DFT results

formula, case, theory, remark, single stable charge state over the full range of EF in the Ge gap [e]
2 added F at a regular Ge-Ge bond near the nitridated GeO₂/Ge(001) interface, 1.1 Å into the Ge from interface 2, r2SCAN, one site in one model; shallow levels aren't counted, 0.00